{"compound": "PtZn₂Ga", "space_group": "P4/mmm", "method": "WC", "remark": "doubtful", "mean magnitude of the group velocity on the Fermi surface [10⁵ m/s]": 9.748}